DFT results

Q: What does LAK on r2SCAN geometries give for a Ga atom (bonded to 5 O at 1.88 to 2.02 Å) in amorphous GaZnO_x (Ga/Zn = 1/1) (pristine, quenched model 3) (remark: such values missed their lab check; a learned potential made the glass)?
A: The quadrupole coupling C_Q of ⁷¹Ga is -23.8 MHz.

Q: What does HSE06 on r2SCAN geometries give for In on Ga's site at the Ga core of the 30° Shockley partial in GaP in F-43m (Burgers vector 1/6⟨112⟩, line along ⟨110⟩, glide plane (111), core structure: glide set, with its core atoms paired along the line, one defect per 15.4 Å of line) (remark: not checked against measurements)?
A: The most stable charge state (at the core, Fermi level at mid-gap) is 0.00 e and the most stable charge state (in the bulk, Fermi level at mid-gap) is 0.00 e.

Task: estimate the one-shot HSE06 on r2SCAN+rVV10 orbitals and geometries result for a free-standing (100) film of 6 cation layers cut from rutile (P42/mnm) TiO2 (2×2 cell, with 5 HF taken up on each face per 54 Å² cell) (remark: not checked against measurements; some molecules are loosely bound and turn easily; sensitive to the arrangement of H; one-shot gaps come out too wide in this compound; the k-mesh can miss a band edge).
Answer: electron affinity (from the bulk band edge, mean of both faces) 4.04 eV

Q: What does optB88-vdW//rev-vdW-DF2 give for CH3CHCHCH2 on the (100) surface of iridium (remark: the same calculation in rev-vdW-DF2 missed its lab check)?
A: The formation energy (against CH4(g) and H2(g)) is 1.73 eV.